Calculated properties

| compound | symmetry | system | functional | remark | result |
|---|---|---|---|---|---|
| 4H-SiC (P63mc) with In on 0.781% of the C sites (3.8×10²⁰ cm⁻³) | - | periodic array of neutral dopants, site beside 4 Si (hexagonal), at the undoped r2SCAN lattice, site symmetry 3m, no spin-orbit coupling | TASK on r2SCAN geometries | not checked against measurements; another form is close in energy, and other methods may prefer it; one dopant per cell can't show mixed charge states | number of free carriers per dopant in the host's bands 0.00 |
| Zn_Al near the a-Al2O3/a-InGa3Zn2O8 interface | - | d = 0.2 Å from interface 1 into a-InGa3Zn2O8, local coordination 5 × O | HISS | one site in one model; a metastable level in HSE06; involves a charge at which the stack's own anions bond to each other; the same calculation in HSE06 missed its lab check | transition level above valence band of amorphous InGa3Zn2O8 (+1/0) 1.92 eV |
| H transfer from adsorbed H2O2 to the surface, leaving adsorbed OOH, on Ir(111) already bearing 1.9 MeCp ligands per square nanometer | - | cell cross-section 1.61 nm^2 | harmonic transition-state theory on r2SCAN+rVV10//rev-vdW-DF2 | the same calculation in rev-vdW-DF2 missed its lab check on clean surfaces' barriers; any barrier to entering the layer is left out | log10 of the reaction probability per collision from the gas (300 °C, if the layer doesn't block it) 0.0 |
| magnesia (MgO) | - | native O interstitial, charge +1, C2h symmetry, atom: the defect's O, with 1 O and 3 Mg as neighbours | r2SCAN | - | on-site force constant (stiffest axis, with all other atoms held) 38.5 eV/Å²; on-site force constant (middle axis, with all other atoms held) 13.1 eV/Å²; on-site force constant (softest axis, with all other atoms held) 8.67 eV/Å² |
| amorphous SiO2 with 4.1 OH/nm² | - | band of the O-H stretch of weakly hydrogen-bonded OH bonded to Hf and Si (one mode per cell) at the reacting site before the step (O)2HfCl2* + H2O → (O)2HfCl(OH)* + HCl (earlier: HfCl4 binds at O-H and loses Cl as HCl, then the grafted group loses Cl as HCl to another O-H), supercell cross-section 1.5 nm² | rev-vdW-DF2 | one small patch, and a learned potential made the glass | mean length of the stretching bonds 0.983 Å |
| gaseous hfac | - | name: the neutral radical of the hexafluoroacetylacetonato ligand | binary-encounter-Bethe (BEB) theory on G0W0 levels//ωB97X-D3(BJ) | not checked against measurements | total electron-impact ionization cross section at 100 eV 17.3 Å²; total electron-impact ionization cross section at 200 eV 15.7 Å²; total electron-impact ionization cross section at 500 eV 10.3 Å²; total electron-impact ionization cross section at 1000 eV 6.55 Å² |
| amorphous ternary oxide containing gallium and zinc in a mole ratio of 1 to 1 | - | O atom (bonded to 2 Ga and 1 Zn; 2.88 Å from the defect) at an O vacancy holding one H (charge +1; as H on metal; the missing O was bonded to 2 Ga and 1 Zn; nearest metals Ga at 1.5 Å, Ga at 2.1 Å, Zn at 2.3 Å, Ga at 3.3 Å and Ga at 3.4 Å) | LAK on r2SCAN geometries | such values missed their lab check; a learned potential made the glass | quadrupole coupling C_Q of ¹⁷O 5.20 MHz |
| the gas-phase dissociative electron attachment e⁻ + InMe2(iBu) → InMe(iBu) + CH3⁻ | - | - | CCSD(T)//ωB97X-D3(BJ) | not checked against measurements | thermochemical threshold energy at 0 K 2.67 eV |
| sinoite (disilicon dinitride oxide) | - | N–N defect pair (N_O–N_O), charge -1, spin 1/2, about Cs symmetry, nucleus: Si with 1 O at 1.62 Å and 3 N at 1.72 to 1.73 Å, 3.14 Å from the atom with the most spin, mean of 2 alike | HSE06 | this charge is never the stable one; the isotropic part lacks core polarization | isotropic ²⁹Si hyperfine coupling a 1.01 MHz; axial ²⁹Si hyperfine coupling b (A∥ = a + 2b) -0.42 MHz |
| decomposition of surface-bound Rh(CH2CHCH2)3 to surface-bound Rh(CH2CHCH2)2(CH2CHCH) and H on Rh(111) already carrying 5.1 H adatoms per nm² | - | cell cross-section 1.57 nm^2 | RPBE//rev-vdW-DF2 | the barrier may be far too high, as the path may not begin at the reactant's lowest pose; the barrier may be too low, as DFT didn't follow the whole path | energy of the transition state less that on the clean surface, both relative to the gas -0.14 eV |
| t-phase HfO2 (P42/nmc) doped with 3.12% La (cation-site basis) and 1.56% H (anion-site basis) | - | fully relaxed Hf31LaO63H supercell, one special quasi-random structure | HSE06 | the same calculation in r2SCAN+rVV10 missed its lab check; the tetragonal cell is distorted, and is tetragonal only on average; the cell is held, and may deform if free; linear only in small fields; functionals disagree widely | mean static permittivity (at fixed strain) 65.1; lowest principal static permittivity (at fixed strain) 18.8; middle principal static permittivity (at fixed strain) 76.2; highest principal static permittivity (at fixed strain) 100.2 |
| second transition state for aqueous F⁻ cleaving the Si-Si bond of the Si model cluster SiH(SiH3)2-SiH3 | - | 1 further explicit water, etchant at 1 mol/L, associative path; at this point: Si-Si breaks | ωB97M-V/SMD//B3LYP-D4 | - | intrinsic atomic orbital charge on the central Si 0.71 e; intrinsic atomic orbital charge on the leaving Si -0.28 e |
| 4H-carborundum | P6_3mc | Mo interstitial, 4H polytype, charge +1, spin 1/2, about C3v symmetry, nucleus: Si with 4 C at 1.88 to 1.89 Å, 3.67 Å from the atom with the most spin, mean of 3 alike | DD-PBE0 on HSE06 geometries | the isotropic part lacks core polarization | isotropic ²⁹Si hyperfine coupling a -10.2 MHz; axial ²⁹Si hyperfine coupling b (A∥ = a + 2b) -1.20 MHz |
| boundary diffusion of Hf in hcp Ru along the (10-12)[1-210] symmetric tilt boundary | - | - | RPBE | the same calculation in r2SCAN missed its lab check | migration barrier of the pair of substitutional Hf and a vacancy on Ru sites (along [1-210]) 2.25 eV; migration barrier of the pair of substitutional Hf and a vacancy on Ru sites (along [10-1-1]) 3.21 eV |
| a parallel bilayer of GaSe-type InS sliding from AbbA BccB to AbbA CaaC stacking | - | sites lettered from the bottom, anions in capitals | optB86b-vdW | not checked against measurements | lattice constant (fixed at the lone layer's) 3.868 Å; change in the electrostatic potential step (vacuum above minus below) -18.0 mV; switchable 2D polarization (half the magnitude of the change in the vertical dipole per area) 0.080 pC/m; peak interlayer shear stress 350 MPa; 2D elastic constant C11 of one layer 60.1 N/m; 2D elastic constant C12 of one layer 17.3 N/m |
| Pt | Fm-3m | Mg on Pt's site at the 1/2⟨110⟩ 60° dislocation, Burgers vector 1/2⟨110⟩, line along ⟨110⟩, glide plane (111), one defect per 8.3 Å of line | PBEsol | - | distance from Mg to its nearest atom (at the core) 2.67 Å; Löwdin charge of Mg (at the core) 1.15 e; distance of its best site from the core's centre 2.1 Å; excess Voronoi volume of its best site in the clean core 7.7 % |